Computed values

| compound | symmetry | method | result |
|---|---|---|---|
| Ni2Ga2Si (nickel gallium silicide) | P-3m1, #164 | r²SCAN | V/N 13.0 Å^3/atom |
| BiCu6O8Br | Fm-3m | r²SCAN+U | shear elastic modulus 55 GPa; Young's modulus of elasticity 146 GPa |